Computed values

When the reaction Hf(OtBu)4 → C16H35HfO4* + H* (by C-H scission; Hf(OtBu)4 = tetrakis(tert-butoxo)hafnium) at a full inhibitor layer of butanethiol (bound by BuSH → C4H9* + S* + ½ H2; 2.7 per nm²) on W (110), bare (1.48 nm² cell) is calculated with r2SCAN+rVV10 (remark: an unconfirmed saddle; the inhibitors move aside, over an unknown barrier), the reacting C-H distance at the transition state is 1.68 Å, the reacting H-W distance at the transition state is 1.84 Å and the reacting C-W distance at the transition state is 2.41 Å.
When an aluminum-for-carbon substitution in 3C-SiC (charge +1, 2 unpaired electrons, no free-carrier scattering) is calculated with PBEsol (partly with r2SCAN force constants) + T-matrix and Boltzmann transport (remark: the same calculation in r2SCAN missed its lab check on dopants that give free carriers; the defect's scattering is probably a little low; leaves out scattering by the defect's spin or reorientation; may not be converged in the phonon mesh; rough, as its electronic state depends on the k-points; sensitive to a small gap between the defect's levels), the n_defect for a 10% reduction in κL at 300 K is 1.5e+18 cm^-3 and the n_defect for a 50% reduction in κL at 300 K is 3.4e+19 cm^-3.